Computed values

With r2SCAN, we obtain for Os diffusing by the vacancy mechanism in RhSi (Pnma) (on Rh's site, paired with a vacancy of Rh, axes b < a < c) a Bader charge on Os at the saddle point of -1.14 e, a magnetic moment of Os at the transition state of 0 Bohr magnetons, a transition-state relaxation volume of 0.9 Å3, a shortest Os-Si interatomic distance at the saddle point of 2.20 Å and a shortest Os-Rh interatomic distance at the saddle point of 2.83 Å.